DFT results

Se substituting for Br in a sheet of CdMn2Br6 (1 in 24) was studied in r2SCAN, where its CBM depth below vacuum equals 6.0 eV. orthorhombic perovskite ScCrO3(001) surface (7.5 Å thick) was studied in HISS (remark: not the ground state), where its CBM depth below vacuum equals 2.7 eV.